Relaxed structures from a DFT study of interstitial C near the interface of amorphous HfO2 on amorphous InGaZn4O7

They can include metastable forms and reference structures, such as a clean host or a free molecule. Learned potentials proposed many of the starting structures, and made any amorphous part.

A periodic cell (CGa11Hf40In11O157Zn44, charge +3, net moment 1 μB), relaxed in r2SCAN:
264
Lattice="11 0 0 0 11 0 0 0 26.5684" pbc="T T T"
O 4.439 8.566 0.17
O 0.102 7.205 0.432
O 2.958 6.481 0.638
O 6.814 8.939 0.898
In 1.249 2.514 0.999
O 9.767 9.325 1.043
Zn 7.369 7.064 1.08
O 1.912 10.025 1.067
O 6.185 5.519 1.241
Zn 5.937 1.735 1.31
O 1.237 4.507 1.49
Zn 2.953 8.376 1.509
O 5.178 10.923 1.521
In 8.04 10.429 1.642
Zn 4.47 5.983 1.981
Zn 0.202 10.338 1.985
Zn 3.379 0.138 2.144
O 10.799 1.393 2.062
Zn 10.143 7.647 2.126
O 7.777 1.36 2.325
O 5.323 3.213 2.367
O 2.541 1.831 2.508
Zn 5.581 9.096 2.548
O 8.876 4.051 2.677
Zn 6.888 4.296 2.66
O 8.414 7.128 2.718
Ga 9.25 2.29 2.852
O 4.259 7.777 2.859
Zn 1.484 5.211 3.252
O 3.478 5.408 3.583
O 0.111 6.567 3.585
O 7.041 9.926 3.61
In 3.754 3.213 3.699
O 10.624 9.433 3.7
Zn 0.969 1.876 3.838
O 3.982 10.584 3.96
In 8.985 5.686 4.129
Zn 5.782 0.278 4.341
O 1.727 3.575 4.423
O 2.249 8.374 4.503
O 9.98 1.887 4.561
O 7.024 4.877 4.563
Ga 3.625 7.012 4.642
Ga 0.45 8.033 4.675
Zn 7.983 8.835 4.833
Zn 10.192 10.957 4.843
O 5.052 2.081 4.974
O 1.309 0.327 5.142
Ga 2.766 10.046 5.173
Zn 6.403 3.358 5.501
O 8.26 7.19 5.664
O 5.101 7.411 5.662
O 10.061 4.993 5.835
Zn 1.067 4.727 5.922
Zn 6.507 6.116 6.111
O 8.868 10.296 6.08
Zn 9.59 3.103 6.156
O 2.433 6.133 6.209
O 6.023 10.859 6.34
O 0.089 7.973 6.468
Zn 4.699 1.343 6.742
Ga 1.21 1.397 6.688
O 7.797 2.415 6.715
Zn 5.359 8.998 6.738
Ga 7.704 0.504 6.917
O 0.498 3.055 6.933
O 5.352 4.496 6.869
O 3.315 9.479 6.873
In 9.488 6.591 7.315
O 2.885 1.131 7.4
Zn 10.325 9.576 7.405
Zn 3.713 5.295 7.478
Zn 2.013 7.694 7.508
O 0 0.412 7.682
O 7.645 5.522 7.932
O 6.373 8.347 8.311
In 6.595 3.655 8.419
O 5.245 2.017 8.498
Ga 2.688 10.466 8.457
O 7.725 0.275 8.727
Zn 0.66 3.902 8.744
O 10.693 5.578 8.73
O 9.429 8.391 8.721
O 1.376 9.156 8.729
O 3.466 6.923 8.825
O 2.625 4.159 8.862
Zn 3.33 2.367 9.201
Zn 4.659 8.349 9.397
Ga 0.238 0.945 9.45
Zn 5.787 0.52 9.574
In 6.762 6.451 9.574
O 4.218 10.245 9.57
O 2.048 0.771 9.809
In 7.735 9.345 9.761
O 10.748 2.624 9.891
O 5.345 4.91 10.005
In 10.937 8.937 10.297
Zn 8.279 1.385 10.408
O 7.378 3.141 10.414
In 3.285 5.507 10.421
O 10.113 10.879 10.383
Ga 10.295 5.908 10.47
O 6.082 8.004 10.815
O 8.439 6.124 10.876
O 0.576 7.112 11.037
O 4.035 2.135 11.053
O 6.936 10.991 11.081
Zn 5.57 3.368 11.333
In 3.375 0.026 11.487
O 8.938 8.859 11.488
Zn 8.423 4.281 11.652
Zn 10.813 2.648 11.848
O 10.426 4.577 11.773
O 1.629 9.823 11.895
O 2.277 4.604 12.092
O 3.725 6.89 12.084
Zn 2.096 7.969 12.091
Zn 9.345 10.64 12.209
O 9.104 1.635 12.276
Zn 2.751 2.69 12.477
Zn 8.253 7.381 12.52
Ga 5.183 7.978 12.476
O 4.701 9.751 12.562
Zn 6.366 10.786 12.916
O 5.148 4.024 13.136
Zn 0.607 5.514 13.06
O 1 1.826 13.174
O 6.476 7.057 13.439
O 3.731 0.982 13.458
Zn 3.545 5.21 13.521
Zn 1.03 10.834 13.542
O 8.187 4.14 13.598
O 1.353 7.264 13.727
O 6.555 1.614 13.764
Ga 8.271 2.296 13.824
O 9.508 6.713 13.872
O 10.191 10.045 13.852
Zn 6.458 5.087 14.029
Zn 10.684 8.187 14.276
O 7.129 9.615 14.295
O 2.992 3.257 14.485
Zn 4.041 10.354 14.629
Hf 4.846 2.264 14.664
O 10.998 4.372 14.691
O 4.447 8.386 14.814
O 2.058 10.016 15.023
Hf 1.156 2.805 15.092
O 9.288 1.541 15.158
Hf 9.279 5.312 15.323
O 3.128 5.93 15.296
Hf 8.717 10.38 15.35
Hf 2.507 7.86 15.366
Hf 6.465 7.896 15.507
O 7.267 5.958 15.637
O 5.247 3.86 15.932
O 4.771 0.751 16.052
O 0.582 7.963 16.117
O 8.431 8.402 16.111
O 0.814 1.304 16.323
O 8.243 3.814 16.265
O 7.538 0.476 16.584
O 10.238 10.068 16.602
O 1.948 3.533 16.881
Hf 3.528 4.791 16.919
O 5.286 6.519 16.996
Hf 1.265 10.375 17.012
O 9.786 6.059 17.146
O 5.847 9.075 17.065
Hf 8.789 2.081 17.18
O 2.804 8.782 17.227
Hf 6.633 4.717 17.362
Hf 10.035 8.082 17.393
Hf 5.831 0.038 17.674
O 10.273 3.515 18.081
Hf 4.386 7.909 18.182
O 7.26 2.807 18.301
O 2.959 6.165 18.289
O 10.098 1.031 18.384
Hf 0.968 2.272 18.38
O 4.884 4.214 18.422
O 2.011 0.563 18.453
O 0.248 9.394 18.673
O 7.674 5.836 18.779
O 8.73 8.652 18.921
O 4.617 9.862 18.985
O 7.447 0.178 19.05
Hf 9.584 5.112 19.144
O 5.084 1.451 19.212
O 2.251 3.67 19.371
O 0.328 6.799 19.355
Hf 9.344 10.583 19.57
O 5.627 7.409 19.786
Hf 4.176 3.189 19.992
Hf 1.885 5.586 20.03
Hf 7.161 1.927 20.233
Hf 7.648 7.611 20.221
Hf 1.058 8.651 20.333
O 8.57 3.64 20.395
O 0.531 2.016 20.515
O 2.808 7.542 20.495
Hf 4.29 10.929 20.583
O 10.908 4.637 20.741
O 8.919 1.068 20.9
O 9.038 6.416 20.895
O 2.375 10.114 21.017
O 5.892 3.356 21.084
O 3.638 5 21.088
O 10.898 10.315 21.12
O 3.274 1.63 21.166
O 8.356 9.489 21.332
O 6.099 0.471 21.401
Hf 9.912 2.716 21.549
Hf 4.684 7.393 21.589
Hf 1.501 0.77 21.745
O 4.706 9.391 21.924
O 0.115 7.902 22.015
O 6.735 7.892 22.144
O 1.491 5.817 22.328
Hf 10.311 5.849 22.341
O 5.593 5.804 22.589
Hf 6.574 9.99 22.666
O 7.917 2.548 22.761
Hf 6.658 4.107 22.838
Hf 9.736 9.998 22.82
O 10.835 1.239 23.002
Hf 3.379 4.891 23.088
O 10.444 3.89 23.225
O 2.277 3.198 23.306
O 8.336 5.53 23.338
O 3.553 7.113 23.303
O 8.133 0.029 23.499
Hf 1.476 7.554 23.546
O 4.859 3.483 23.66
O 2.264 0.624 23.789
O 8.886 8.395 23.809
O 5.626 0.55 24.123
Hf 7.192 7.114 24.107
O 0.387 9.365 24.169
Hf 0.732 2.596 24.36
O 10.968 6.629 24.498
O 6.084 8.859 24.498
Hf 7.336 1.559 24.667
Hf 3.951 1.874 24.676
Zn 9.229 4.341 24.861
O 2.522 5.613 24.891
O 7.432 3.644 25.023
O 2.464 8.482 25.096
O 5.701 6.103 25.193
O 9.413 1.681 25.357
Hf 1.959 10.363 25.421
Hf 3.994 7.112 25.497
O 9.579 10.464 25.466
C 10.058 0.604 25.56
Hf 9.908 8.261 25.647
O 3.758 0.078 25.805
O 0.347 0.786 25.81
O 2.312 2.495 25.805
O 10.996 3.984 25.751
O 8.34 7.047 25.883
O 5.323 2.473 26.064
Hf 5.589 10.126 26.1
Zn 6.01 4.35 26.232
O 7.198 0.407 26.346
Hf 1.134 5.622 26.409

A periodic cell (CGa11Hf40In11O157Zn44, charge +4), relaxed in HSE06:
264
Lattice="11 0 0 0 11 0 0 0 26.5684" pbc="T T T"
O 4.343 8.606 0.116
O 10.913 6.951 0.5
O 2.929 6.427 0.661
In 1.363 2.401 0.836
O 9.683 9.318 0.904
O 6.702 8.898 0.978
O 1.894 10.001 1.119
Zn 7.305 7.088 1.198
Zn 5.894 1.729 1.445
O 6.146 5.566 1.361
O 1.279 4.385 1.46
Zn 2.86 8.357 1.463
O 5.117 10.95 1.488
In 7.972 10.383 1.657
Zn 0.121 10.42 1.752
Zn 4.406 5.984 2.017
Zn 3.298 0.089 2.117
O 10.815 1.401 2.064
Zn 10.136 7.702 2.175
O 7.783 1.33 2.337
O 5.307 3.239 2.419
O 2.555 1.831 2.472
Zn 5.445 9.144 2.555
O 8.874 4.049 2.721
Zn 6.892 4.297 2.687
Ga 9.264 2.282 2.797
O 8.395 7.231 2.863
O 4.153 7.783 2.854
Zn 1.444 5.145 3.196
O 3.43 5.394 3.617
O 0.097 6.528 3.606
O 10.572 9.365 3.613
O 6.981 9.91 3.6
In 3.71 3.198 3.686
Zn 0.954 1.861 3.756
O 3.963 10.558 3.948
In 9.004 5.643 4.154
Zn 5.745 0.253 4.38
O 1.713 3.537 4.425
O 9.963 1.872 4.528
Zn 7.965 8.597 4.524
O 7.041 4.859 4.589
Ga 3.584 7.011 4.639
O 2.21 8.362 4.565
Ga 0.416 8.02 4.668
Zn 10.15 10.93 4.73
O 5.011 2.091 4.978
O 1.289 0.309 5.107
Ga 2.744 10.041 5.164
Zn 6.374 3.351 5.507
O 5.078 7.407 5.637
O 8.249 7.149 5.68
Zn 1.066 4.692 5.914
O 10.061 4.967 5.854
O 8.869 10.343 6.03
Zn 9.587 3.065 6.12
Zn 6.49 6.112 6.091
O 2.408 6.116 6.238
O 6.005 10.872 6.354
O 0.044 7.978 6.456
Zn 4.678 1.349 6.744
Ga 1.19 1.362 6.653
O 7.78 2.41 6.709
Zn 5.361 8.99 6.722
Ga 7.701 0.497 6.886
O 0.486 3.015 6.932
O 5.359 4.513 6.885
O 3.317 9.496 6.862
In 9.481 6.573 7.306
Zn 10.207 9.587 7.32
O 2.865 1.126 7.374
Zn 3.709 5.304 7.491
Zn 2.007 7.691 7.5
O 0.056 0.348 7.692
O 7.652 5.514 7.97
O 6.36 8.344 8.316
In 6.592 3.671 8.417
Ga 2.691 10.467 8.444
O 5.248 2.043 8.486
O 7.734 0.265 8.698
Zn 0.653 3.9 8.729
O 10.69 5.587 8.726
O 9.397 8.397 8.689
O 3.49 6.911 8.838
O 1.445 9.114 8.77
O 2.622 4.167 8.882
Zn 3.328 2.372 9.193
Ga 0.27 0.937 9.435
Zn 4.652 8.36 9.405
Zn 5.798 0.527 9.527
In 6.761 6.462 9.573
O 4.232 10.262 9.552
In 7.714 9.354 9.744
O 2.075 0.777 9.792
O 10.771 2.607 9.882
O 5.362 4.921 10.006
In 10.902 8.929 10.199
Zn 8.289 1.394 10.385
O 7.386 3.15 10.395
In 3.318 5.51 10.422
O 10.153 10.873 10.37
Ga 10.29 5.924 10.459
O 6.094 8.006 10.809
O 8.439 6.129 10.863
O 6.949 0.013 11.045
O 4.045 2.147 11.041
O 0.528 7.16 11.032
Zn 5.579 3.372 11.329
O 8.925 8.878 11.444
In 3.406 0.051 11.469
Zn 8.438 4.292 11.634
Zn 10.835 2.66 11.837
O 10.443 4.593 11.751
O 1.689 9.881 11.917
O 3.724 6.935 12.044
Zn 2.081 8.009 12.044
O 2.317 4.628 12.093
Zn 9.38 10.642 12.176
O 9.12 1.655 12.252
Zn 2.79 2.71 12.494
Zn 8.254 7.399 12.483
Ga 5.181 8.004 12.468
O 4.731 9.785 12.536
Zn 6.378 10.83 12.879
Zn 0.639 5.53 13.031
O 5.169 4.052 13.129
O 1.028 1.887 13.19
O 3.782 1.031 13.438
O 6.482 7.083 13.422
Zn 3.565 5.236 13.531
Zn 1.058 10.888 13.526
O 8.206 4.174 13.593
O 6.579 1.646 13.741
O 1.38 7.281 13.693
Ga 8.286 2.33 13.786
O 10.207 10.093 13.837
O 9.503 6.768 13.861
Zn 6.471 5.107 14.057
Zn 10.715 8.226 14.213
O 7.159 9.672 14.279
O 3.038 3.288 14.515
Zn 4.074 10.393 14.599
Hf 4.884 2.3 14.663
O 0.019 4.421 14.683
O 4.481 8.408 14.761
O 2.106 10.083 15.013
O 9.267 1.589 15.142
Hf 1.193 2.876 15.109
Hf 9.297 5.362 15.291
O 3.154 5.972 15.313
Hf 2.541 7.9 15.325
Hf 8.738 10.462 15.333
Hf 6.51 7.958 15.447
O 7.303 6.022 15.643
O 5.315 3.902 15.92
O 4.814 0.763 16.028
O 0.607 8.063 16.048
O 8.448 8.491 16.101
O 0.754 1.394 16.325
O 8.286 3.882 16.292
O 7.573 0.532 16.624
O 10.258 10.159 16.589
O 1.961 3.593 16.907
Hf 3.571 4.842 16.947
O 5.308 6.479 17.03
O 5.865 9.062 17.029
Hf 1.308 10.426 16.959
O 9.873 6.147 17.103
Hf 8.836 2.141 17.175
O 2.866 8.767 17.179
Hf 10.064 8.191 17.318
Hf 6.668 4.76 17.376
Hf 5.846 0.015 17.642
O 10.241 3.575 18.205
Hf 4.418 7.896 18.172
O 2.068 0.635 18.347
O 10.095 1.064 18.404
Hf 0.974 2.296 18.385
O 7.366 2.859 18.37
O 4.91 4.165 18.407
O 3.019 6.18 18.358
O 0.395 9.35 18.567
O 7.771 5.867 18.776
O 8.867 8.654 18.984
O 4.674 9.831 18.973
O 7.432 0.118 19.074
Hf 9.733 5.326 19.08
O 5.117 1.411 19.178
O 2.233 3.692 19.409
O 0.359 6.743 19.379
Hf 9.334 10.638 19.603
O 5.678 7.416 19.804
Hf 4.132 3.139 19.963
Hf 1.937 5.571 20.142
Hf 7.124 1.889 20.181
Hf 7.69 7.646 20.249
Hf 1.102 8.65 20.269
O 0.595 1.944 20.49
O 2.827 7.538 20.575
Hf 4.353 10.906 20.567
O 10.841 4.586 20.748
O 2.437 10.1 20.835
O 8.902 1.155 20.906
O 9.017 6.397 20.941
O 5.801 3.225 21.036
O 8.29 3.642 20.99
O 10.911 10.267 21.009
O 3.288 1.565 21.102
O 3.718 5.009 21.123
O 8.387 9.541 21.399
O 6.145 0.482 21.452
Hf 10.055 2.696 21.564
Hf 4.742 7.383 21.606
Hf 1.544 0.663 21.755
O 0.031 7.857 21.964
O 4.793 9.414 21.963
O 6.762 7.923 22.156
O 1.483 5.846 22.274
Hf 10.3 5.803 22.41
Hf 6.887 4.076 22.496
O 5.715 5.813 22.631
Hf 9.991 9.539 22.726
Hf 6.587 10.04 22.759
O 10.956 1.355 22.948
O 2.385 3.285 23.19
O 10.474 3.879 23.246
Hf 3.546 4.856 23.159
O 3.629 7.2 23.348
O 7.772 2.563 23.357
O 8.336 5.427 23.442
O 1.087 9.62 23.373
Hf 1.576 7.572 23.486
O 2.426 0.828 23.704
O 5.021 3.499 23.655
O 8.937 8.14 23.781
O 8.524 10.874 23.784
Hf 7.084 7.002 24.07
O 5.8 0.499 24.217
Hf 0.938 2.57 24.356
O 10.984 6.689 24.455
O 6.158 8.84 24.511
Hf 4.044 1.925 24.623
C 9.356 0.094 24.768
O 2.507 5.642 24.828
Zn 9.287 4.216 24.918
O 10.201 10.12 24.953
Hf 7.262 1.812 25.132
O 5.585 6.065 25.226
Hf 1.913 10.457 25.24
O 2.119 8.353 25.292
O 9.357 1.163 25.379
Hf 3.894 7.117 25.528
O 3.736 0.074 25.696
O 2.657 2.836 25.724
O 0.114 3.903 25.719
Hf 9.781 7.992 25.72
O 0.876 1.03 25.872
O 7.834 3.589 25.926
O 8.171 6.965 25.936
O 5.503 2.44 26.096
Hf 5.554 10.122 26.089
Zn 6.132 4.45 26.308
O 7.252 0.208 26.402
Hf 1.161 5.536 26.406

A periodic cell (CGa11Hf40In11O157Zn44, charge +3, net moment 1 μB), relaxed in HSE06:
264
Lattice="11 0 0 0 11 0 0 0 26.5684" pbc="T T T"
O 4.389 8.604 0.083
O 10.977 7.069 0.52
O 2.932 6.471 0.652
In 1.321 2.494 0.929
O 6.75 8.929 0.932
O 9.681 9.318 1.006
Zn 7.314 7.075 1.149
O 1.904 10.035 1.14
O 6.163 5.51 1.298
Zn 5.934 1.765 1.416
Zn 2.904 8.391 1.434
O 1.225 4.473 1.465
O 5.163 10.959 1.481
In 7.994 10.44 1.616
Zn 0.148 10.378 1.872
Zn 4.43 6.008 1.978
Zn 3.338 0.126 2.103
O 10.847 1.448 2.11
Zn 10.102 7.674 2.189
O 7.812 1.368 2.311
O 2.578 1.868 2.48
O 5.367 3.209 2.533
Zn 5.517 9.152 2.542
O 8.879 4.066 2.735
Zn 6.897 4.337 2.719
Ga 9.273 2.305 2.845
O 8.374 7.164 2.809
O 4.209 7.806 2.837
Zn 1.464 5.204 3.206
O 3.452 5.43 3.599
O 0.102 6.562 3.628
O 7.008 9.952 3.607
In 3.728 3.227 3.721
O 10.606 9.421 3.671
Zn 0.978 1.887 3.8
O 3.965 10.592 3.944
In 8.981 5.694 4.173
Zn 5.742 0.281 4.381
O 1.721 3.582 4.422
O 9.964 1.887 4.569
O 7.041 4.879 4.63
Ga 3.62 7.045 4.618
O 2.237 8.384 4.561
Ga 0.44 8.046 4.682
Zn 7.973 8.807 4.763
Zn 10.178 10.96 4.808
O 4.995 2.097 5.032
O 1.313 0.347 5.13
Ga 2.763 10.066 5.171
Zn 6.363 3.363 5.532
O 8.244 7.206 5.698
O 5.081 7.427 5.659
Zn 1.049 4.733 5.92
O 10.04 4.997 5.865
Zn 6.489 6.132 6.129
O 8.853 10.32 6.058
Zn 9.576 3.096 6.152
O 2.404 6.132 6.248
O 6.011 10.864 6.355
O 0.052 7.992 6.464
Ga 1.198 1.398 6.679
O 7.779 2.412 6.722
Zn 4.681 1.334 6.781
Zn 5.337 8.997 6.777
Ga 7.69 0.505 6.925
O 0.493 3.054 6.928
O 5.341 4.522 6.907
O 3.319 9.531 6.875
In 9.464 6.606 7.333
O 2.859 1.147 7.417
Zn 10.268 9.584 7.395
Zn 3.69 5.314 7.513
Zn 1.992 7.692 7.524
O 0.008 0.399 7.669
O 7.625 5.54 7.982
In 6.564 3.687 8.45
O 6.348 8.358 8.355
O 5.246 2.036 8.509
Ga 2.673 10.48 8.471
O 7.711 0.263 8.726
Zn 0.646 3.922 8.741
O 10.687 5.609 8.725
O 9.411 8.402 8.728
O 1.381 9.158 8.731
O 2.615 4.173 8.904
O 3.468 6.933 8.857
Zn 3.317 2.374 9.219
Ga 0.228 0.949 9.43
Zn 4.645 8.366 9.471
Zn 5.748 0.539 9.607
In 6.752 6.474 9.616
O 4.185 10.259 9.597
O 2.027 0.781 9.814
O 10.704 2.621 9.829
In 7.727 9.359 9.782
O 5.349 4.924 10.029
In 10.949 8.964 10.294
Zn 8.26 1.377 10.414
O 7.367 3.144 10.406
O 10.111 10.884 10.362
In 3.3 5.534 10.452
Ga 10.289 5.949 10.463
O 8.44 6.137 10.875
O 6.073 8.006 10.853
O 4.063 2.1 11.042
O 0.551 7.15 11.039
O 6.919 10.993 11.071
Zn 5.566 3.362 11.357
In 3.326 0.008 11.527
O 8.943 8.878 11.475
Zn 8.439 4.288 11.63
O 10.436 4.586 11.717
Zn 10.789 2.653 11.785
O 1.594 9.83 11.915
O 2.309 4.617 12.084
O 3.713 6.926 12.072
Zn 2.063 7.982 12.15
Zn 9.418 10.64 12.217
O 9.095 1.625 12.269
Zn 2.762 2.694 12.426
Zn 8.287 7.405 12.532
Ga 5.169 7.974 12.546
O 4.7 9.757 12.575
Zn 6.366 10.794 12.914
O 1.028 1.865 13.022
Zn 0.586 5.464 13.067
O 5.154 4.022 13.16
O 6.523 7.05 13.422
O 3.725 0.971 13.457
O 8.195 4.125 13.566
Zn 3.515 5.152 13.593
Zn 1.035 10.908 13.69
O 6.549 1.622 13.76
Ga 8.268 2.29 13.821
O 1.378 7.162 13.758
O 9.533 6.697 13.879
O 10.198 10.019 13.869
Zn 6.494 5.1 13.974
Zn 10.732 8.161 14.285
O 7.14 9.609 14.282
O 2.986 3.238 14.442
Zn 4.069 10.293 14.602
Hf 4.829 2.245 14.667
O 10.957 4.309 14.658
O 4.495 8.253 14.743
O 2.162 9.797 14.91
Hf 1.165 2.741 15.014
O 9.274 1.543 15.162
Hf 9.286 5.289 15.325
Hf 8.716 10.363 15.35
O 3.116 5.81 15.405
Hf 2.554 7.76 15.39
Hf 6.486 7.864 15.504
O 7.266 5.922 15.613
O 0.946 0.941 15.699
O 4.779 0.708 16.023
O 5.164 3.801 16.012
O 0.616 8 16.13
O 8.446 8.378 16.096
O 8.222 3.805 16.256
O 7.534 0.478 16.566
O 10.209 10.047 16.621
O 1.881 3.348 16.859
Hf 1.276 10.297 16.867
Hf 3.444 4.664 17.044
O 5.359 6.54 17.018
O 5.856 9.088 17.025
O 9.813 6.047 17.135
Hf 8.76 2.083 17.179
O 2.865 8.749 17.198
Hf 6.607 4.724 17.352
Hf 10.045 8.069 17.395
Hf 5.838 0.048 17.656
O 10.275 3.51 18.068
O 1.937 0.649 18.168
Hf 4.443 7.919 18.17
O 10.143 1.048 18.315
O 7.261 2.83 18.308
O 2.986 6.18 18.314
Hf 0.937 2.295 18.517
O 4.895 4.224 18.479
O 0.287 9.384 18.629
O 7.688 5.837 18.769
O 8.756 8.649 18.921
O 7.477 0.212 19.023
O 4.673 9.874 18.972
O 5.112 1.469 19.234
Hf 9.571 5.084 19.161
O 2.318 3.731 19.32
O 0.358 6.82 19.377
Hf 9.372 10.595 19.532
O 5.644 7.422 19.814
Hf 4.205 3.199 20.062
Hf 1.908 5.637 20.063
Hf 7.195 1.94 20.236
Hf 7.675 7.603 20.22
Hf 1.05 8.684 20.31
O 8.608 3.625 20.389
O 0.611 1.985 20.547
O 2.794 7.558 20.585
Hf 4.353 10.935 20.581
O 10.935 4.635 20.738
O 8.964 1.091 20.845
O 2.414 10.17 20.806
O 9.025 6.372 20.898
O 10.898 10.326 21.034
O 5.923 3.353 21.139
O 3.682 5.055 21.123
O 3.302 1.614 21.158
O 8.405 9.483 21.329
O 6.164 0.479 21.423
Hf 9.962 2.708 21.563
Hf 4.716 7.378 21.617
Hf 1.55 0.688 21.813
O 4.757 9.395 21.92
O 10.997 7.919 22
O 6.775 7.893 22.143
O 1.479 5.901 22.305
Hf 10.314 5.867 22.352
Hf 6.668 9.98 22.645
O 5.668 5.829 22.677
O 7.972 2.533 22.767
Hf 9.888 9.896 22.806
Hf 6.657 4.06 22.913
O 10.882 1.276 22.975
O 2.118 3.352 23.091
Hf 3.313 4.876 23.117
O 10.42 3.913 23.221
O 1.129 9.71 23.333
O 8.331 5.518 23.388
O 3.571 7.207 23.356
Hf 1.525 7.66 23.449
O 8.278 10.919 23.514
O 4.81 3.499 23.702
O 2.353 0.906 23.8
O 8.972 8.35 23.865
Hf 7.143 7.088 24.106
O 5.766 0.596 24.223
Hf 0.792 2.63 24.322
O 0.009 6.764 24.497
O 6.159 8.889 24.477
Hf 7.604 1.447 24.663
Hf 4.069 1.904 24.824
Zn 9.216 4.314 24.85
O 2.525 5.596 24.889
O 7.428 3.56 25.037
O 5.647 6.129 25.248
O 10.444 10.237 25.176
Hf 1.896 10.408 25.194
O 2.148 8.395 25.265
O 9.563 1.415 25.364
Hf 3.915 7.115 25.494
O 3.719 0.028 25.725
O 2.414 2.745 25.741
O 10.975 4.005 25.721
Hf 9.826 8.132 25.745
C 10.336 0.462 25.815
O 0.63 0.959 25.943
O 8.246 6.992 25.932
Hf 5.597 10.142 26.07
Zn 6.025 4.369 26.249
O 7.295 0.299 26.329
O 5.274 2.536 26.27
Hf 1.114 5.606 26.388
